Simulation summary

When V_O near the a-SiO2/a-InGaZnO4 interface, model 2 (0.5 Å into the amorphous SiO2 from interface 2, total charge +1, reaction: H in the O vacancy → the vacancy + H on a nearby anion) is calculated with HISS + transition-state theory with a kT/h prefactor (remark: one path at one site in one model; the products have a lower arrangement; the end differs between HSE06 and r2SCAN; not checked against measurements), the log10 of the zero-point-corrected reverse rate per second (at 125 °C) is 3.0 and the log10 of the zero-point-corrected reverse rate per second (at 400 °C) is 7.3.
We ran HSE06 + transition-state theory with a kT/h prefactor on a regular Si-Si bond near the interface of SiO2 on Si0.75Ge0.25(001) strained to Si (1.6 Å into the Si0.75Ge0.25 from interface 1, total charge 0, reaction: Si-Si + H2 → Si-H + H-Si) (remark: one path at one site in one model; not checked against measurements) and found that its log10 of the zero-point-corrected reverse rate per second (at 125 °C) is -6.7 and its log10 of the zero-point-corrected reverse rate per second (at 400 °C) is 1.5.
When an O vacancy near the interface of amorphous HfO2 on amorphous In3GaZn2O8 (6.4 Å into the amorphous In3GaZn2O8 from interface 1, total charge +2, reaction: H in the O vacancy + H on a nearby anion → the vacancy + H2) is calculated with r2SCAN + transition-state theory with a kT/h prefactor (remark: one path at one site in one model; an end point may not be fully relaxed; not checked against measurements), the log10 of the zero-point-corrected reverse rate per second (at 125 °C) is 4.3 and the log10 of the zero-point-corrected reverse rate per second (at 400 °C) is 8.1.
When intact Ga–O bond near the amorphous HfO2/amorphous InGaZn4O7 interface (2.1 Å into the amorphous InGaZn4O7 from interface 1, total charge 0, reaction: Ga-O + H2 → Ga-H + H-O) is calculated with r2SCAN + transition-state theory with a kT/h prefactor (remark: one path at one site in one model; the products have a lower arrangement; not checked against measurements), the log10 of the zero-point-corrected reverse rate per second (at 125 °C) is 10.3 and the log10 of the zero-point-corrected reverse rate per second (at 400 °C) is 11.6.
When an O vacancy near the interface of amorphous Al2O3 on ZnO(11-20) (5.3 Å into the amorphous Al2O3 from interface 1, total charge +1, reaction: H in the O vacancy → the vacancy + H on a nearby anion) is calculated with HSE06 + transition-state theory with a kT/h prefactor (remark: one path at one site in one model; the products have a lower arrangement; not checked against measurements), the log10 of the zero-point-corrected reverse rate per second (at 125 °C) is -1.2 and the log10 of the zero-point-corrected reverse rate per second (at 400 °C) is 4.8.
When a Si dangling bond (backed by three O) near the interface of SiO2 on Si(001) (model 2) (2.6 Å into the amorphous SiO2 from interface 1, total charge 0, reaction: Si-H → bare Si + H on a nearby anion) is calculated with RPBE + transition-state theory with a kT/h prefactor (remark: one path at one site in one model; the products have a lower arrangement; the same calculation in HSE06 missed its lab check), the log10 of the zero-point-corrected reverse rate per second (at 125 °C) is 4.7 and the log10 of the zero-point-corrected reverse rate per second (at 400 °C) is 8.3.
We ran HSE06 + transition-state theory with a kT/h prefactor on V_O near the interface of HfO2/SiO2 on Si0.75Ge0.25(001) pseudomorphically strained to Si (0.7 Å into the amorphous SiO2 from interface 1, the upper (001) face of Si0.75Ge0.25 against SiO2, total charge 0, reaction: Si-Si + H2 → Si-H + H-Si) (remark: one path at one site in one model; not checked against measurements) and found that its log10 of the zero-point-corrected reverse rate per second (at 125 °C) is -15.9 and its log10 of the zero-point-corrected reverse rate per second (at 400 °C) is -3.9.
When an O vacancy near the interface of amorphous Al2O3 on amorphous InGa3Zn2O8 (5.1 Å into the amorphous Al2O3 from interface 2, total charge 0, reaction: the O vacancy + H2 → 2 H on its cations) is calculated with RPBE + transition-state theory with a kT/h prefactor (remark: one path at one site in one model; not checked against measurements), the log10 of the zero-point-corrected reverse rate per second (at 125 °C) is -3.6 and the log10 of the zero-point-corrected reverse rate per second (at 400 °C) is 3.4.
We ran HSE06 + transition-state theory with a kT/h prefactor on an N dangling bond (backed by two Si) near the interface of Si3N4 on Si(001) (4.3 Å into the amorphous Si3N4 from interface 2, total charge 0, reaction: N• + H2 → N-H + H) (remark: one path at one site in one model; not checked against measurements) and found that its log10 of the zero-point-corrected reverse rate per second (at 125 °C) is 4.6 and its log10 of the zero-point-corrected reverse rate per second (at 400 °C) is 8.2.
We ran HISS + transition-state theory with a kT/h prefactor on the •Ga≡N3 defect near the interface of Si3N4 on polar-face GaN (0.6 Å into the GaN from interface 1, the Ga face, (0001), of GaN against Si3N4, total charge 0, reaction: Ga• + H2 → Ga-H + H) (remark: one path at one site in one model; a route with other bond changes is lower; the released atom ends up bonded, not free; an end point may not be fully relaxed; more than one step, with one saddle converged; not checked against measurements) and found that its log10 of the zero-point-corrected reverse rate per second (at 125 °C) is 9.8 and its log10 of the zero-point-corrected reverse rate per second (at 400 °C) is 11.3.
We ran r2SCAN + transition-state theory with a kT/h prefactor on a C dangling bond (backed by three Si) near the interface of SiO2 on the polar faces of 4H-SiC (model 4) (0.8 Å into the 4H-SiC from interface 2, the C face, (000-1), of 4H-SiC against SiO2, total charge 0, reaction: C• + H2 → C-H + H) (remark: one path at one site in one model; the products have a lower arrangement; the same calculation in HSE06 missed its lab check) and found that its log10 of the zero-point-corrected reverse rate per second (at 125 °C) is 8.4 and its log10 of the zero-point-corrected reverse rate per second (at 400 °C) is 10.5.
When a Ga dangling-bond centre with two As and one O neighbours near the interface of Al2O3 and cation-terminated In0.5Ga0.5As(001) (0.5 Å into the In0.5Ga0.5As from interface 2, the lower cation-terminated (001) face of In0.5Ga0.5As against Al2O3, total charge 0, reaction: Ga-H + HF → Ga-F + H2) is calculated with r2SCAN + transition-state theory with a kT/h prefactor (remark: one path at one site in one model; not checked against measurements), the log10 of the zero-point-corrected reverse rate per second (at 125 °C) is 2.3 and the log10 of the zero-point-corrected reverse rate per second (at 400 °C) is 6.9.
When intact Si–O bond near the amorphous HfO2/amorphous SiO2 interface (1.3 Å into the amorphous SiO2 from interface 1, total charge 0, reaction: Si-O + H2 → Si-H + H-O) is calculated with HSE06 + transition-state theory with a kT/h prefactor (remark: one path at one site in one model; the products have a lower arrangement; not checked against measurements), the log10 of the zero-point-corrected reverse rate per second (at 125 °C) is 1.7 and the log10 of the zero-point-corrected reverse rate per second (at 400 °C) is 6.5.